tetragonal (P42/nmc) HfO2 with Te on 3.12% of the cation sites, stress-free, one quasi-random Hf31TeO64 cell by r²SCAN+rVV10 => volume per cation site 33.30 Å³
Cu in No. 225, biaxial tension, εxx = εyy, σzz = 0, z ⊥ (110) by DFT-r2SCAN (remark: past the first instability in r2SCAN) => mean in-plane true stress (at 20% biaxial strain) 24.7 GPa, mean in-plane true stress (at 22% biaxial strain) 24.8 GPa, mean in-plane true stress (at 24% biaxial strain) 24.5 GPa, mean in-plane true stress (at 26% biaxial strain) 24.1 GPa
N in place of O at the 180° domain wall on (010) in polar orthorhombic (Pca21) HfO2, with the tetragonal pattern reversed and the polar layers in register, which is locally Pbca, at +1% biaxial strain across the polar axis, charge -1, defect at (0.25, 0.25, 0.25) of the non-polar parent's cell, 4-fold O site, one defect per 53 Å² of wall, wall moving with oxygen crossing the cation plane by r²SCAN+rVV10 (remark: not checked against measurements) => barrier for the same area of wall without the defect 0.860 eV
W(110), with half a layer of O in threefold hollows (2×1), etch step *W + *OH + HCl(g) → *W-Cl + H2O(g) (HCl turning OH into H2O; once the site has reacted with 1 HCl), surface unit cell of 1.13 nm² by RPBE//r²SCAN+rVV10 (remark: not checked against measurements) => adsorption energy before reaction (negative if bound) -0.08 eV, reaction energy (from the separated reactants to the separated products) -0.26 eV, reaction energy (from the separated reactants to the separated products, at the best site found) -0.44 eV, reaction energy (from the separated reactants to the adsorbed products, before desorption) -0.30 eV
baddeleyite-type HfO₂, Os dopant on a Hf site (Os_Hf), total magnetization (μB): 3 for q = +1, 2 for q = 0 by HISS (remark: from an extrapolated curve; such barriers missed their lab check, and real ones can be far lower) => classical capture barrier from the configuration-coordinate curves (electron capture at charge +1) 1.97 eV
Au in No. 225, freestanding 0.44-nm-thick (110)-oriented thin film, 3 ML, T = 300 K, I ∥ [11̄0] by PBEsol on rescaled r²SCAN geometries (remark: not checked against measurements) => ballistic conductance per width (Fermi level shifted by -0.2 eV) 5.58 G₀/nm, ballistic conductance per width (Fermi level shifted by -0.1 eV) 5.68 G₀/nm, ballistic conductance per width (Fermi level shifted by +0.1 eV) 5.86 G₀/nm, ballistic conductance per width (Fermi level shifted by +0.2 eV) 5.95 G₀/nm
vacuum-separated ZrO₂ (101) slab containing 5 cation planes and constructed from the tetragonal structure (space group P42/nmc), indices based on a 3.6 × 3.6 × 5.2 Å unit cell, 1×2 in-plane supercell, no adsorbates by one-shot HSE06 on r²SCAN+rVV10 orbitals and geometries (remark: not checked against measurements; the k-mesh can miss a band edge) => ionisation energy (mean of both faces) 8.06 eV, electron affinity (mean of both faces) 2.38 eV, calculated band gap (counting any surface states) 5.69 eV
heavily selenium-doped InP (F-43m, 1.2×10²¹ dopant atoms/cm³ on 6.25% of the phosphorus sites), neutral dopants in a periodic supercell, lattice constants fixed at the undoped r2SCAN+rVV10 values, without SOC by TASK on r²SCAN geometries (remark: not checked against measurements; the sampled k-points may miss some valleys) => Fermi level above the conduction band edge (undoped host with as many electrons in jellium) 0.865 eV
otherwise passivated Si(111):H surface, reaction CH3* + H* → CH4(g) (recombinative desorption) at two neighbouring top atoms (Si-CH3 and Si-H), 1.15 nm² surface cell by transition-state theory on RPBE//r²SCAN+rVV10 (remark: r2SCAN+rVV10 missed its lab check on barriers; a state with two lone dangling bonds may have a lower, spin-polarized form) => log10 of the rate constant of crossing the barrier in s⁻¹ (400 °C) -8.6, log10 of the rate constant of crossing the barrier in s⁻¹ (600 °C) -3.6, log10 of the rate constant of crossing the barrier in s⁻¹ (800 °C) -0.4, log10 of the rate constant of crossing the barrier in s⁻¹ (1000 °C) 1.7
splitting of adsorbed CH into adsorbed carbon and hydrogen atoms on the rhodium (111) surface already carrying 6.0 iodine atoms per square nanometer, 1.01 nm² surface supercell by rev-vdW-DF2 (remark: this method missed its lab check on clean surfaces' barriers) => activation barrier from the adsorbed reactant 1.37 eV, reverse activation barrier from the separately adsorbed products 0.67 eV, energy of the transition state less that on the clean surface, both relative to the gas 0.85 eV
rearranged form of fluorinated β-Ga2O3(010), with terminal F and bridging F, after adsorbing 2.9 HF per nm², removal of one surface atom as GaF3(g), 1.37 nm² cell by HSE06//r²SCAN+rVV10 (remark: not checked against measurements; a rebuilt layer, which a real surface needn't reach; an upper bound) => removal energy (at the easiest site found, with any ligands taken from the surface) 3.01 eV
the aqueous cleavage of the Si-Si bond of Si(OH)-Si across the dimer of a nine-atom cage cut from Si(100) and capped with H (a cluster model of silicon) by HF, 3 further explicit waters, etchant at 1 mol/L, associative path by ωB97M-V/SMD//B3LYP-D4 (remark: this method missed its lab check) => electronic energy of the product complex relative to the separated reactants -134.4 kJ/mol